Computed values

| Crystal | System | Functional | Remark | Result |
|---|---|---|---|---|
| gaseous TMCTS | name: 2,4,6,8-tetramethylcyclotetrasiloxane | G0W0@ωB97X-D3(BJ)//ωB97X-D3(BJ) | - | negative of the energy of occupied level 7 relative to vacuum, counted from the highest, degenerate levels grouped 12.7 eV; negative of the energy of occupied level 8 relative to vacuum, counted from the highest, degenerate levels grouped 12.9 eV; negative of the energy of occupied level 9 relative to vacuum, counted from the highest, degenerate levels grouped 13.4 eV; negative of the energy of occupied level 10 relative to vacuum, counted from the highest, degenerate levels grouped 13.7 eV; negative of the energy of occupied level 11 relative to vacuum, counted from the highest, degenerate levels grouped 13.7 eV; negative of the energy of occupied level 12 relative to vacuum, counted from the highest, degenerate levels grouped 14.1 eV |
| amorphous ternary oxide containing indium and zinc in a mole ratio of 1 to 2 | Zn atom (bonded to 5 O at 2.01 to 2.26 Å), undefected host, quenched structure no. 7 | LAK on r2SCAN geometries | such values missed their lab check; a learned potential made the glass | ⁶⁷Zn NQCC (C_Q) 16.1 MHz |